Crystal  Symmetry  Case  measured  Theory  Remark  Result
rhombohedral barium tin oxide  R32  -  -  PBE  doubtful  harmonic mean of the directional hole effective masses 2.581 mₑ
monoclinic yttrium monoaluminate  C2/m  -  -  r2SCAN+rVV10  -  harmonic mean of the directional hole effective masses 2.474 mₑ
hexagonal ZrSeTe  P6_3mc  -  -  LDA  doubtful: it includes the strain energy of another functional's geometry  ΔE_f -0.99 eV per atom
monoclinic Ga4Sb3Bi  Cm  Cm configuration, 46% heteroatomic pairs  -  PET-OMat-S+D3(BJ) (machine-learned potential)  -  volume per atom 29.6 Å³/atom
orthorhombic Pb4CGe3  Amm2  -  -  MACE-MPA-0 (machine-learned potential)  -  lowest Γ-point phonon frequency excluding acoustic modes (imaginary reported as negative) 28.93 1/cm
Tl2ZnCl4  P21  -  -  PBE  -  lowest Γ-point phonon frequency excluding acoustic modes (imaginary reported as negative) 24.01 1/cm
Mg5Zn2O7  R-3m  +3% uniaxial strain along [11-20]  -  SevenNet-l3i5 (machine-learned potential)  -  volume per atom 9.9 Å³/atom
hexagonal BaCaV2O6  P-6m2  -  -  PBE  -  D_calc 4.741 g/cc; mean nearest-neighbour distance 2.120 Å; unit-cell edge length a 5.675 Å; cell length c 4.713 Å; mean distance between the vanadium site and the 6 closest atoms 1.941 Å
alpha-quartz GeO2  P3221  -  bulk modulus 39.1 GPa (α-quartz)  rigid-ion Morse (force field)  -  bulk modulus 10 GPa
SnSiC2  P3m1  -  -  HSE06@PBE  -  theoretical direct band gap 2.931 eV
TiWC  P3m1  -  -  SevenNet-0 (machine-learned potential)  -  ΔE_f -0.56 eV per atom
orthorhombic BaSrZr2O6  Pmm2  -  -  r2SCAN  -  unit-cell edge length a 4.176 Å; length of lattice vector b 8.349 Å; cell length c 4.179 Å; D_calc 5.737 g/cc; mean nearest-neighbour distance 2.237 Å; shortest O–neighbor distance in the first coordination shell 2.061 Å